Calculated properties

1. Ti at the Σ11 STGB (boundary plane (332), tilt axis [1-10]) in fcc Cu, substituting for Cu, 0.83 solute atoms per nm²: r²SCAN shortest Ti-Cu contact 2.54 angstrom, Bader charge of the Ti solute 1.41 e, solute-induced expansion normal to the boundary (relative to the clean boundary) 0.03 angstrom